Calculated properties

Crystal & Symmetry & System & Theory & Remark & Result \\
\hline
amorphous TiO2 with 4.1 OH per nm² & - & butanethiol adsorbed, 1.46 nm² cell & r2SCAN+rVV10 & one patch of a glass that a learned potential made & adsorption-induced change in cell dipole moment, positive with the positive end outward 0.23 e Å; ZPE correction to the adsorption energy 0.05 eV; entropy of adsorption in the harmonic approximation at 250 °C and 1 bar -180 J/(mol K) \\
clean Ru(0001) surface & - & reaction CHO2* + H2O → HCOOH + OH* at a full inhibitor layer of HCOOH (bound by HCOOH → CHO2* + ½ H2; 7.6 per nm²), 1.57 nm² cell, gas at 10 Pa & transition-state theory on optB88-vdW//r2SCAN+rVV10 & r2SCAN+rVV10 missed its lab check on layers' densities and losses & Arrhenius activation energy of the reaction from the adsorbed state at 250 °C 1.76 eV; log k (base 10, k in s⁻¹) for the surface reaction from the adsorbed state at 250 °C -3.9; base-10 logarithm of the reactive sticking coefficient, 250 °C -14.2 \\
the reaction Si3H8* + Cl* → SiH3SiH2SiH2* + HCl* on Si-terminated C54-TiSi2(111) precovered with 10.3 Cl per nm² & - & 1.36 nm² cell & rev-vdW-DF2 & this method missed its lab check on clean surfaces' barriers; the layer has a lower arrangement that the search missed; the barrier may be too high, as the path starts above the reactants' lowest state; the surface itself rearranges; may include a further rebuilding of the surface; it binds differently on the clean surface & ETS(covered) − ETS(clean), both relative to the gas phase 2.65 eV \\
a-HfO2 (6.7 OH/nm²) & - & reaction O-H* + AlMe2(OiPr) → O-AlMe2* + iPrOH (AlMe2(OiPr) = isopropoxodimethylaluminium), 1.19 nm² cell & rev-vdW-DF2//r2SCAN+rVV10 & r2SCAN+rVV10 missed its lab check on barriers; includes a rearrangement of the surface; one patch of a glass that a learned potential made & ΔE‡ (from the adsorbed state) 0.30 eV \\
amorphous SiO2 with 4.1 OH per nm² & - & reaction Mo(cht)(CO)3 → Mo(cht)(CO)2* + CO (Mo(cht)(CO)3 = tricarbonyl(cycloheptatriene)molybdenum) at a full inhibitor layer of acetic acid (bound by AcOH + OH* → C2H3O2* + H2O; 3.4 per nm²), 1.45 nm² cell, gas at 10 Pa & transition-state theory on HSE06-D3(BJ)//r2SCAN+rVV10 & not checked against measurements; a spectator ligand has slipped on or left its metal; a structure isn't fully relaxed; from a constrained structure, not a true saddle; one patch of a glass that a learned potential made; the separated products may be too high; the slab has a lower form; with estimated vibrations & log10 of the net turnover frequency in s⁻¹ at 150 °C, neglecting competing reactions -20.2; log10 of the net turnover frequency in s⁻¹ at 250 °C, neglecting competing reactions -16.5; log10 of the net turnover frequency in s⁻¹ at 350 °C, neglecting competing reactions -14.1 \\
clean Cu(111) surface & - & reaction NMe3 → C3H8N* + H* (by C-H scission; NMe3 = trimethylamine), 0.88 nm² cell, gas at 10 Pa & transition-state theory on r2SCAN+rVV10 & this method missed its lab check on sticking probabilities & Arrhenius activation energy of the reaction from the adsorbed state at 250 °C 1.05 eV; log10 of the pre-exponential factor for the reaction from the adsorbed state in s⁻¹ at 250 °C 13.6; log k (base 10, k in s⁻¹) for the surface reaction from the adsorbed state at 250 °C 3.5; log10(k_rev/s⁻¹) at 250 °C 8.6; base-10 logarithm of the reactive sticking coefficient, 250 °C -4.1 \\
one Ar atom on free-standing monolayer h-BN with a ten-atom hole (two fused rings) whose 8 rim atoms each carry one H & - & the relaxed defect's two sides differ, and one is called the upper & transition-state theory on HSE06-D3(BJ) on r2SCAN+rVV10 geometries & not checked against measurements; rough, by a factor of ten or more; no tunnelling & decadic logarithm of the sheet penetration rate (s⁻¹ per opening, from free gas at 1 bar, 25 °C) 0.2; decadic logarithm of the sheet penetration rate (s⁻¹ per opening, from free gas at 1 bar, 400 °C) 3.7 \\
P2(a) → 2 P(a) step on a RuAl(100) slab with Al termination & - & - & RPBE//rev-vdW-DF2 & not checked against measurements & ΔE of reaction with adsorbates at infinite separation -1.24 eV \\
w-Al0.83Sc0.17N:Y with Y at 16.7% of cation sites & - & stress-free, one quasi-random Al32Sc8Y8N48 cell, lowest unconstrained path found for polarization reversal in 48 formula units & r2SCAN+rVV10 & not checked against measurements & polarization switching barrier 46.3 meV per formula unit \\
carbon–chromium neutral-atom pair in isolation & - & lowest electronic state found, head-on collision, by centre-of-mass energy & scalar-relativistic PBE0 & not checked against measurements & minimum interatomic separation R_min in a collision at 1 eV 1.238 angstrom; minimum interatomic separation R_min in a collision at 3 eV 1.178 angstrom; minimum interatomic separation R_min in a collision at 10 eV 1.054 angstrom; minimum interatomic separation R_min in a collision at 30 eV 0.896 angstrom; minimum interatomic separation R_min in a collision at 100 eV 0.702 angstrom; minimum interatomic separation R_min in a collision at 300 eV 0.522 angstrom \\
cubic diamond (C) & - & Ag_C, neutral, 3 unpaired electrons, 1e20 defects/cm³ & PBEsol (partly with r2SCAN force constants) + T-matrix and Boltzmann transport & the same calculation in r2SCAN missed its lab check; leaves out scattering by the defect's spin or reorientation; from a small supercell, whose images affect the defect strongly & mean phonon-defect scattering rate τ⁻¹ at a frequency of 4 THz 17 ns⁻¹; mean phonon-defect scattering rate τ⁻¹ at a frequency of 6 THz 440 ns⁻¹; mean phonon-defect scattering rate τ⁻¹ at a frequency of 8 THz 46 ns⁻¹; mean phonon-defect scattering rate τ⁻¹ at a frequency of 12 THz 48 ns⁻¹; mean phonon-defect scattering rate τ⁻¹ at a frequency of 16 THz 110 ns⁻¹; mean phonon-defect scattering rate τ⁻¹ at a frequency of 24 THz 110 ns⁻¹ \\
reaction 1/2 [RhCl(CO)2]2(g) + 2 SiH2I2(g) → RhSi(s) + SiI4(g) + 2 CO(g) + 3/2 H2(g) + HCl(g) & - & - & ωB97M-V with measured sublimation enthalpies and rev-vdW-DF2's formation energy of the solid & this method missed its lab check & ΔH_298K for the reaction -1.17 eV \\
tetragonal (P42/nmc) Hf0.5Zr0.5O2 with Sr on 3.12% of the cation sites and compensating vacancies on 1.56% of the O sites & - & clamped to the polar phase's (111) plane at -3% biaxial strain, in its own lowest orientation, one quasi-random Zr16Hf15SrO63 cell & DFT-PBEsol & not checked against measurements; the tetragonal cell is distorted, and is tetragonal only on average & smallest pseudocubic lattice constant 5.113 angstrom; median of the three pseudocubic lattice parameters 5.122 angstrom; longest pseudocubic lattice parameter 5.249 angstrom \\
gaseous CrBr4 & - & name: chromium tetrabromide & ωB97M-V//ωB97X-D3(BJ) & not checked against measurements; unsure, as CCSD(T) disagrees; spin-contaminated & vertical detachment energy (VDE) of the anion 4.90 eV \\
a-Al2O3 (7.2 OH/nm²) & - & trimethylindium adsorbed, 1.11 nm² cell & ωB97M-V//r2SCAN+rVV10 & not checked against measurements; includes a surface proton's move; one patch of a glass that a learned potential made; the slab has a lower form & adsorption energy for molecular (undissociated) adsorption, negative if favourable -1.36 eV \\
amorphous Ta2O5 with 4.7 OH per nm², carrying the product of O-H* + MoO2Cl2 → O-MoO2Cl* + HCl & - & H2 adsorbed, 1.27 nm² cell & transition-state theory on rev-vdW-DF2//r2SCAN+rVV10 & not checked against measurements; one patch of a glass that a learned potential made; the precursor's own reaction is doubtful; the reference surface relaxed to a lower form; the slab has a lower form & 350 °C rate constant for desorption as the intact molecule, as log10(k/s⁻¹) 13.1; 450 °C rate constant for desorption as the intact molecule, as log10(k/s⁻¹) 13.0 \\
the reaction MoO2F2(g) + 3 SiH4(g) → Mo(s) + SiF2(g) + 2 SiH3OH(g) + 2 H2(g) & - & - & CCSD(T) with measured sublimation enthalpies & - & ΔH_298K for the reaction -3.39 eV \\
amorphous In-Ga-Zn-O (In:Ga:Zn = 1:1:2) & - & O atom (bonded to 4 Zn; 3.98 Å from the defect) at an O vacancy holding two H (charge +2; as one H on metal and a hydroxyl; the missing O was bonded to 2 In and 2 Zn; nearest metals In at 2.0 Å, Zn at 2.5 Å, In at 2.8 Å, Zn at 3.1 Å and Zn at 3.5 Å) & HSE06 on r2SCAN geometries & such values missed their lab check; a learned potential made the glass & ¹⁷O quadrupolar coupling constant C_Q 1.94 MHz \\
the reaction Al(CH3CH(CH2)CH3)Cl* → AlCl* + CH3CH(CH2)CH3* on Al-terminated γ-TiAl(110) & - & - & harmonic transition-state theory on optB88-vdW//rev-vdW-DF2 & the same calculation in rev-vdW-DF2 missed its lab check on barriers & log10 of the forward rate constant in s⁻¹ at 200 °C 7.9; log10 of the forward rate constant in s⁻¹ at 300 °C 8.7; log10 of the forward rate constant in s⁻¹ at 400 °C 9.2; log10 kb (s⁻¹ per site, unit coverages) at 300 °C 11.3 \\
an O vacancy in amorphous InGaZnO4 & - & 168-atom sample no. 7 & HSE06 (relaxed in HSE06) + transition-state theory with r2SCAN prefactors & a learned potential made the glass; not checked against measurements; corrected for the glass's own relaxation & Ea(D) of the defect (q = +2, 100–400 °C) 1.47 eV; log10 of the diffusion pre-exponential factor D0 in cm²/s, charge state +2, 100 to 400 °C -0.5 \\
dissociative electron ionization of gaseous SnH2(PH3) to SnH2⁺ (as an ion–neutral complex), PH3 and 2 electrons & - & - & CCSD(T)//ωB97X-D3(BJ) & not checked against measurements & 0 K thermochemical limit for the reaction 8.32 eV \\
InAs & F-43m & Mg_In at the ISF on the (111) plane, charge -1 & PBEsol on rescaled r2SCAN geometries (VASP) & not checked against measurements; uncertain by about 0.005 eV from the potential step across the fault & dopant segregation energy at the site closest to the fault plane, taken from the side of the polar fault with the lower dopant energy, negative values meaning segregation is favored 0.005 eV; dopant segregation energy at the most favorable site near the fault, taken from the side of the polar fault with the lower dopant energy, negative values meaning segregation is favored -0.006 eV \\
Ca-doped rocksalt ZnO with 33.3% of the cation sites substituted & - & stress-free, one quasi-random Zn32Ca16O48 cell & DFT (LDA) & not checked against measurements & cell length a 4.389 angstrom \\
Pt(CH3)3 adsorbed on Si-terminated PtSi(011) (axes b < a < c) & - & - & RPBE//rev-vdW-DF2 & the same calculation in rev-vdW-DF2 missed its lab check; some starts fell apart, so it may be short-lived & formation energy w.r.t. Pt(s) + CH4(g) + H2(g) 2.47 eV \\
Ni3Ga & Pm-3m & slip by 1/6[11-2] on (111), between atomic planes 2.04 Å apart & PBEsol on r2SCAN geometries & not checked against measurements & unstable stacking-fault energy, relaxed only along the normal 234 mJ/m²; generalized stacking fault energy (GSFE) at the end of the slip path, relaxed only normal to the fault plane 184 mJ/m² \\
LuSi & Cmcm & r2SCAN structure, axes c < a < b & DFT-PBEsol & - & ρ₀λ product along a (constant mean free path approximation) 43.6 ×10⁻¹⁶ Ω m²; resistivity–mean free path product for transport along b, constant-λ approximation 29.8 ×10⁻¹⁶ Ω m²; (ρ₀λ)_c, constant mean free path 7.41 ×10⁻¹⁶ Ω m²; resistivity times electron mean free path (same λ for all states, from the directional mean of the conductivity) 15.7 ×10⁻¹⁶ Ω m² \\
In2O3 in the Ia-3 structure with 1.56% substitution of In by Al (4.8×10²⁰ cm⁻³) & - & periodic array of neutral dopants, site beside 6 O, at the undoped r2SCAN lattice, site symmetry -3, no spin-orbit coupling & TASK on r2SCAN geometries & not checked against measurements; another form is close in energy, and other methods may prefer it & ratio of free-carrier concentration in the host bands to dopant concentration 0.00 \\
surface reaction Al(C2H5)2* + CuI* ⟶ Al(C2H5)2I* + Cu* on the Al-terminated (001) slab of θ-phase CuAl2 & - & - & rev-vdW-DF2 & this method missed its lab check & activation barrier with respect to the separately adsorbed reactants 0.57 eV \\
Zn/Zr co-doped rocksalt AlN with 25% Zn and 25% Zr on the cation sites & - & stress-free, one quasi-random Al24Zn12Zr12N48 cell & DFT (r2SCAN) & not checked against measurements & cell length a 4.302 angstrom \\
hydrogenated amorphous silicon carbide (SiC:H) with 42% H (modelled as Si40C44H60) & - & one CO2 molecule & PBE0-D3(BJ) on r2SCAN+rVV10 geometries & not checked against measurements; the glass is a bond-switching model; for the intact gas, which may also react with the glass & ΔE_sol (free gas → lowest-energy site, negative if exothermic, median over 5 cells) -0.17 eV \\
reaction NbCl5(gas) + 13/4 SiH4(gas) ⟶ NbSi2(solid) + 5/4 SiCl4(gas) + 13/2 H2(gas) & - & - & RPBE//rev-vdW-DF2 & this method missed its lab check, putting depositions too far uphill & reaction energy without zero-point or thermal corrections -1.74 eV; Gibbs free energy change at 200 °C for gaseous reactants and products each at 1 bar -3.47 eV; Gibbs free energy change at 300 °C for gaseous reactants and products each at 1 bar -3.78 eV; Gibbs free energy change at 400 °C for gaseous reactants and products each at 1 bar -4.12 eV \\
the aqueous equilibrium [Ni(OH)(H2O)5]⁺ ⇌ [Ni(OH)2(H2O)4] + H⁺ & - & - & r2SCAN-D4/SMD//B3LYP-D4 with 12 explicit outer waters & the same calculation in ωB97M-V/SMD missed its lab check; the method's mean absolute error on like measurements is 2.6 log units & −log Ka at 25 °C 8.3 \\